Calculated properties

- trigonal LiHf2N3 [P-3m1]: DFT-PBEsol C13 40.31 GPa, C33 199.9 GPa, C44 50.44 GPa, ν (Hill average) 0.242, longitudinal sound speed in the polycrystalline material 5.226 km s⁻¹, isotropic aggregate VS 3.048 km s⁻¹
- BaSnCl4 [P4/mmm]: DFT-PBEsol C13 25.05 GPa, C33 68.89 GPa, C44 6.26 GPa, ν (Hill average) 0.366, longitudinal sound speed in the polycrystalline material 3.765 km s⁻¹, isotropic aggregate VS 1.732 km s⁻¹
- tetragonal AuZn2Ag [P4/mmm]: DFT (LDA) C13 150.2 GPa, C33 168.9 GPa, C44 87.88 GPa, ν (Hill average) 0.387
- rhombohedral PbZrN2 [R-3m]: hybrid DFT (HSE06) C13 77.81 GPa, C33 335.8 GPa, C44 78.92 GPa, ν (Hill average) 0.241, longitudinal sound speed in the polycrystalline material 5.680 km s⁻¹, isotropic aggregate VS 3.318 km s⁻¹
- tetragonal Ag2AuAl [P4/mmm]: DFT-PBEsol C13 118.1 GPa, C33 138.8 GPa, C44 45.79 GPa, ν (Hill average) 0.386, longitudinal sound speed in the polycrystalline material 3.894 km s⁻¹, isotropic aggregate VS 1.678 km s⁻¹
- tetragonal In2WO6 [I-42m]: DFT (LDA) C13 125.0 GPa, C33 253.4 GPa, C44 43.94 GPa, ν (Hill average) 0.367, longitudinal sound speed in the polycrystalline material 5.506 km s⁻¹, isotropic aggregate VS 2.526 km s⁻¹
- rhombohedral magnesium tin nitride (MgSnN2) [R-3m]: DFT (r2SCAN) C13 55.36 GPa, C33 365.5 GPa, C44 106.0 GPa, ν (Hill average) 0.204, longitudinal sound speed in the polycrystalline material 7.450 km s⁻¹, isotropic aggregate VS 4.541 km s⁻¹
- tetragonal Ti2NbAl [P4/mmm]: DFT (r2SCAN) C13 92.39 GPa, C33 191.1 GPa, C44 73.86 GPa, ν (Hill average) 0.316, longitudinal sound speed in the polycrystalline material 6.126 km s⁻¹, isotropic aggregate VS 3.177 km s⁻¹